First-principles data

Q: What does rev-vdW-DF2 give for Si2Cl6 on IrSi(011) (axes b < a < c), Si termination, precovered with 5.1 F per nm² (1.57 nm² cell) (remark: this method missed its lab check on clean surfaces)?
A: The adsorption energy (negative if bound) is -0.54 eV and the change in adsorption energy from the clean surface (positive if weaker) is 0.02 eV.

Q: What does r2SCAN give for an In atom (bonded to 5 O; 3.60 Å from the defect) at an O vacancy (charge +2; the missing O was bonded to 3 Ga; nearest metals Ga at 1.7 Å, Ga at 2.3 Å, Ga at 2.3 Å, Ga at 3.4 Å and Ga at 3.6 Å) in amorphous In-Ga-Zn oxide (In:Ga:Zn = 1:4:1) (remark: such values missed their lab check, which had only other elements; a learned potential made the glass; the sign means little, as η is near 1)?
A: The quadrupole coupling C_Q of ¹¹⁵In is -195 MHz and the field-gradient asymmetry η is 0.93.

Task: estimate the HSE06 ΔSCF on r2SCAN+rVV10 geometries result for a surface O atom (bonded to H, and to C of the adsorbate; 2.2 Å above the adsorbate-free surface's top heavy atom) beside reacted COS (turned into CHO2S (with OH from the slab, on Hf)) on hydroxylated m-HfO2(-111) with terminal and bridging OH coverages of 2.3 and 2.3 nm⁻² (coverage 0.76 per nm²) (remark: its lab check passed, but had no case like this; other products may be lower).
Answer: core-level O 1s binding energy (from the vacuum level of the adsorbate-free surface, calibrated to one measured line) 539.39 eV and core-level O 1s binding-energy shift (relative to the substrate's own line) 4.19 eV

Q: What does HSE06-D3(BJ)//r2SCAN+rVV10 give for the reaction HfH3* + F* + H2(g) → HfH4* + HF(g) at a top Hf atom (originally bonded to 6 F) on amorphous HfF4 (1.39 nm² cell) (remark: not checked against measurements; includes a rearrangement of the surface; one site of one small amorphous model)?
A: The reaction energy of the ligand's uptake is 1.94 eV.

Task: estimate the r2SCAN-D4/SMD//B3LYP-D4 result for Si–Sn bond cleavage in SiH2(OH)-SnH3 (a cluster model of SiGeSn) by F⁻ in aqueous solution (3 further explicit waters, etchant at 1 mol/L, associative path) (remark: this method missed its lab check; no saddle was found, so a constrained structure stands in for it; in ωB97M-V/SMD it lies below a neighboring minimum, so is no barrier from that side).
Answer: Gibbs energy of the second transition state relative to the separated reactants (Si-Sn breaks, 25 °C) 26.6 kJ/mol

Q: What does r2SCAN give for a Ga atom (bonded to 3 O; to 4 O without the defect; 2.41 Å from the defect) at an O vacancy holding one H (charge +1; as H on metal; the missing O was bonded to 2 Ga and 1 Zn; nearest metals Ga at 1.7 Å, Zn at 2.1 Å, Ga at 2.4 Å, Zn at 3.5 Å and Zn at 3.6 Å) in amorphous oxide with a metal composition of In:Ga:Zn = 1:1:2 (remark: such values missed their lab check; a learned potential made the glass)?
A: The quadrupole coupling C_Q of ⁷¹Ga is 59.6 MHz and the field-gradient asymmetry η is 0.20.

Q: What does PBEsol on rescaled r2SCAN geometries give for the Mo-F pair (Mo on Ru's site and F off-centre on a vacant Ru site) in Ru (space group P63/mmc) (96-site supercell, 3.54 Å apart, on lattice sites 4.27 Å apart, sharing 3 host neighbours, F beside 3 Ru) (remark: the same calculation in r2SCAN missed its lab check on indium's pairs in Cu and Ag; may include binding to the vacancy beside F; the interaction reaches far, so further shells and periodic images may matter)?
A: The binding energy (positive if they attract) is -0.098 eV.

Q: What does harmonic transition-state theory on r2SCAN+rVV10//rev-vdW-DF2 give for the reaction IrCl(CO)3* → Ir(CO)3* + Cl* on Ir(111) precovered with 5.8 NH per nm² (1.03 nm² cell) (remark: the same calculation in rev-vdW-DF2 missed its lab check on clean surfaces' barriers; the saddle has no imaginary mode on a rigid slab; may be too fast, as any rise to the separated fragments isn't counted)?
A: The log10 of the reaction probability per collision from the gas (300 °C, if the layer doesn't block it) is 0.0.

Q: What does r2SCAN-D4//ωB97X-D3(BJ) give for the ligand redistribution WCl5(g) + GeH4(g) → WHCl4(g) + GeH3Cl(g) (remark: not checked against measurements; strong spin-orbit coupling is left out)?
A: The activation enthalpy at 298 K (from separated reactants, doublet path) is 74.4 kJ/mol.

Task: estimate the HSE06//r2SCAN+rVV10 result for the reaction H(surface) + HI(g) → I(surface) + H2(g) on Si(110):H, one H on each top Si atom, after substituting I for 2.4 H per nm² (1.25 nm² cell) (remark: r2SCAN+rVV10 missed its lab check on metals).
Answer: mean reaction energy (from zero up to this coverage) -0.62 eV and mean reaction energy (from 0.8 per nm² up to this coverage) -0.61 eV

Task: estimate the HISS result for N_O defect near the interface between amorphous HfO2 and the amorphous InGa3Zn2O8 beneath it (0.6 Å into the amorphous InGa3Zn2O8 from interface 1, at a site bonded to 1 Ga + 1 Hf + 1 Zn) (remark: one site in one model; a metastable level in HSE06; the glass itself may hold the carrier; includes a wider rearrangement of the stack; not converged with the cell's size; an unsure charge correction; the same calculation in HSE06 missed its lab check).
Answer: transition level above valence band of amorphous InGa3Zn2O8 (+5/+4) 3.14 eV

Q: What does PBE0-D3(BJ)//ωB97X-D3(BJ) give for the gas-phase dissociative ionization e⁻ + MnCp(CO)(PF3) → MnCp(CO)⁺ + PF3 + 2 e⁻ (remark: not checked against measurements; a ground state's spin is unsure)?
A: The thermochemical threshold energy at 0 K is 7.07 eV.

Q: What does r2SCAN+rVV10 give for the band of the Si-O stretch of O bonded to Mo and Si (the lower in wavenumber of 2 such; one mode per cell) at the reacting site before the step O-H* + (O)2MoCl3* → (O)3MoCl2* + HCl (earlier: MoCl5 binds at O-H and loses Cl as HCl, then the grafted group loses Cl as HCl to another O-H) on amorphous SiO2 with 4.1 OH/nm² (1.5 nm² cell) (remark: not checked against measurements; one small patch, and a learned potential made the glass; noisy force constants; less sure, as it couples to atoms that were held)?
A: The infrared intensity (per cell, field normal to the surface) is 16 km/mol.

Task: estimate the rev-vdW-DF2 result for N2H4* + I* → NH2NH* + HI* on Mo(110) predosed to 5.3 I per nm² (1.12 nm² cell) (remark: this method missed its lab check on clean surfaces' barriers; the layer rearranges into a higher form than its reference, and a lower one may exist; the barrier may be too high, as the path starts above the reactants' lowest state).
Answer: activation barrier from the separately adsorbed reactants 1.73 eV

Task: estimate the r2SCAN + a Boltzmann size-effect model result for Pd3Be (space group Cmcm, no. 63) ((101) top surface, current along [10-1], single crystal with fully diffuse surfaces) (remark: not checked against measurements; its bulk resistivity comes from a calculation that missed its lab check).
Answer: square-wire resistivity at 295 K (5 nm wide) 29.5 μΩ cm, square-wire resistivity at 295 K (10 nm wide) 19.8 μΩ cm and square-wire resistivity at 295 K (20 nm wide) 14.0 μΩ cm

Task: estimate the RPBE//rev-vdW-DF2 result for N loss from HCN* to give CH* and N* on the Si-terminated (10-12) facet of NbSi2 already carrying 3.9 Cl adatoms per nm² (1.53 nm² cell) (remark: the barrier may be far too high, as the path may not begin at the reactant's lowest pose; any barrier to entering the layer is left out).
Answer: energy of the transition state relative to the gas-phase reactant -0.37 eV